With rev-vdW-DF2, we obtain for AuK [I4/mmm, no. 139] a mass density of 4.14 g cm⁻³ and an energy relative to competing phases of 218 meV/atom.